Calculated properties

Q: What does PET-MAD-S 1.6 (machine-learned potential) give for HgZnRh4Nb2 (Cmmm) (remark: doubtful: it relaxed to a cell whose proportions differ from the given one's by over 8%)?
A: The Hill-averaged shear modulus GH is 74.37 GPa, the polycrystalline Young's modulus (Hill) is 200.0 GPa, the highest Γ-point phonon frequency of the simulation cell is 231.6 cm⁻¹, the E_mix (ref. NbRh2Zn and NbRh2Hg, both I4/mmm) is 9.325 meV atom⁻¹, the ν_VRH is 0.345 and the vL (polycrystal) is 5.195 km s⁻¹.